Computed values

r2SCAN meta-GGA predicts that Be15FeO16 in Cm, No. 8 (remark: the magnetic order is undecided) has a magnetic moment of 0.12 μ_B/atom. r2SCAN meta-GGA gives Gd(OH)S in P21/m, No. 11 a magnetic moment of 0.00 μ_B/atom. DFT (PBEsol) gives Zr4PdCd in P4/mmm, No. 123 a magnetic moment of 0.00 μ_B/atom. r²SCAN+rVV10 predicts that Cu2BeGeS4 in I-42m has a magnetic moment of 0.00 μ_B/atom. r2SCAN meta-GGA gives HfZn3 in P63/mmc, No. 194 a magnetic moment of 0.00 μ_B/atom. r²SCAN+rVV10 predicts that Ag2SnTe2Se in Cmc21 has a magnetic moment of 0.00 μ_B/atom. r2SCAN meta-GGA predicts that FeSi-type manganese monosilicide has a magnetic moment of 1.01 μ_B/atom. Experimentally, it has a saturation moment per atom of 0.2 μB (below Curie temperature). r2SCAN meta-GGA gives hafnium oxide phosphate in Cmce, No. 64 a magnetic moment of 0.00 μ_B/atom. r²SCAN+rVV10 gives iridium oxide in Pa-3, No. 205 a magnetic moment of 0.19 μ_B/atom. r2SCAN meta-GGA predicts that CaAl2Se2S2 in Cccm has a magnetic moment of 0.00 μ_B/atom. r2SCAN meta-GGA predicts that La3Co2B2N3 in I4/mmm has a magnetic moment of 0.00 μ_B/atom. r²SCAN+rVV10 gives Y4C5 in Pbam, No. 55 a magnetic moment of 0.00 μ_B/atom. HSE06 hybrid DFT gives ZnAlAsSe in Pmn21, No. 31 a magnetic moment of 0.00 μ_B/atom. r²SCAN+rVV10 predicts that thortveitite (scandium disilicate) has a magnetic moment of 0.00 μ_B/atom. r2SCAN meta-GGA predicts that Zr4CuGe in I422, No. 97 has a magnetic moment of 0.00 μ_B/atom. r2SCAN meta-GGA gives Gd4Ni3Bi8 in P-4m2, No. 115 a magnetic moment of 0.00 μ_B/atom. r2SCAN meta-GGA predicts that Nb2OF8 in P2/c, No. 13 has a magnetic moment of 0.00 μ_B/atom. r2SCAN meta-GGA gives orthorhombic indium molybdate a magnetic moment of 0.00 μ_B/atom. HSE06+D3 gives CuGa2AsTe2 in I-4m2, No. 119 a magnetic moment of 0.00 μ_B/atom. r2SCAN meta-GGA gives NbAu2 in P6/mmm a magnetic moment of 0.00 μ_B/atom. r2SCAN meta-GGA gives NiHf23N12 in Pmm2, No. 25 a magnetic moment of 0.00 μ_B/atom. rev-vdW-DF2 gives TbCuTe2 in P3m1 (remark: 4f moments left out) a magnetic moment of 0.00 μ_B/atom. r2SCAN meta-GGA gives V5Ir in Cmmm, No. 65 a magnetic moment of 0.00 μ_B/atom. r2SCAN meta-GGA predicts that Ni2PtSi4 in Pnma, No. 62 has a magnetic moment of 0.00 μ_B/atom.